First-principles data

H interstitial in amorphous InGaZnO₄ (cooling rate 270 K/ps), 168-atom sample no. 2; DD-PBE0 + transition-state theory with r2SCAN prefactors (remark: a learned potential made the glass; the activation energy is too high, to judge by measurements); activation energy E_a for diffusion of the defect with charge +1 between 100 and 400 °C: 1.52 eV; Arrhenius pre-exponential of the diffusivity as log10(D_0 in cm²/s), q = +1, T = 100–400 °C: -1.1